formula  space group  case  method  bulk modulus K [GPa]  experiment
rhombohedral Lu2SbAs  R-3m, rhombohedral  -  PET-MAD-S 1.6 (machine-learned potential)  74  -
orthorhombic FeRuN4  P21212, orthorhombic  (2+2) SL  PET-OMat-S (machine-learned potential)  275  -
tetragonal Pt2Al  I4/mmm, tetragonal  -  PBEsol  228  -
rhombohedral SrAsH  R3m, rhombohedral  -  PBEsol+D3(BJ)  43  -
Mn2Co4SiGe  P4/mmm  1 + 1 superlattice  MACE-MPA-0 (machine-learned potential)  194  -
MoPdCo2Ge2  P4mm  -  PET-OMat-S (machine-learned potential)  173  -
trigonal Ag2AuIn  P3m1, trigonal  -  LDA  121  -
trigonal ZnCdSe2  P3m1, trigonal  (3+3) SL  PET-MAD-S 1.6 (machine-learned potential)  53  -
AgIn3As2Se2  P-4m2  -  PET-OMAD-S (machine-learned potential)  52  -
tetragonal Ti4CdAu  P4/mmm, tetragonal  (1+1) SL  PBEsol  118  -
tetragonal Cu2PdAuSn2  I4mm, tetragonal  (1+1) SL  MACE-MPA-0 (machine-learned potential)  89  -
tetragonal Si2SnGe  P-4m2, tetragonal  (2+2) SL  GFN1-xTB (tight binding)  71  -
monoclinic SiGeSe2S2  P21, monoclinic  (2+2) SL  PET-MAD-S 1.6+D3(BJ) (machine-learned potential)  17  -
tetragonal Cs2PtH2  I4/mmm, tetragonal  -  PET-MAD-S 1.6+D3(BJ) (machine-learned potential)  17  -
monoclinic Ti2AlInN  P2/m, monoclinic  (1+1) SL  PET-OMat-S (machine-learned potential)  103  -
tetragonal Mg2TaPt3  P4/mmm, tetragonal  -  PET-MAD-S 1.6 (machine-learned potential)  131  -
cubic Mn2FeGe  F-43m, cubic  -  MACE-MPA-0 (machine-learned potential)  138  -
rhombohedral Li4ReWS6  R-3, rhombohedral  (1+1) SL  PET-OMat-S (machine-learned potential)  84  -
wurtzite magnesium oxide  P63mc, hexagonal  -  rigid-ion Morse (force field)  115  MgO (phase not stated): bulk modulus 160 GPa (single crystal, adiabatic, Birch-Murnaghan fit, shock-wave Hugoniot)
tetragonal TaTiCo6  I4mm, tetragonal  (1+1) SL  EAM (force field)  185  -
rhombohedral NbSeS  R3m, rhombohedral  (1+1) SL  HSE06+D3(BJ)  62  -
tetragonal CrFeCoRu  I-4m2, tetragonal  (1+1) SL  MACE-MPA-0 (machine-learned potential)  204  -
XA-type Fe2NiAl  -  -  PET-OMat-S (machine-learned potential)  167  -
rhombohedral MoWB4  R-3m, rhombohedral  (2+2) SL  SevenNet-l3i5 (machine-learned potential)  329  -
ZrSe2  R3m  -  optB88-vdW  36  -
rhombohedral SrCaO2  R-3m, rhombohedral  (2+2) SL  r2SCAN  103  -
Sr3Pb3N2Bi2  P-6m2  1 + 1 superlattice  PET-OMAD-S (machine-learned potential)  37  -
Mo6AlPt  P-4m2  2 + 2 superlattice  PET-MAD-S 1.6 (machine-learned potential)  210  -
tetragonal MgZnO2  P4/mmm, tetragonal  (3+3) SL  PBEsol  173  -
triclinic LaGdTa2O8  P-1, triclinic  (2+2) SL  MACE-MPA-0 (machine-learned potential)  129  -
orthorhombic Ti2CdAu  Pmm2, orthorhombic  (3+3) SL  MACE-MPA-0 (machine-learned potential)  114  -
rhombohedral CsBiTe2  R3m, rhombohedral  -  PET-OMat-S (machine-learned potential)  24  -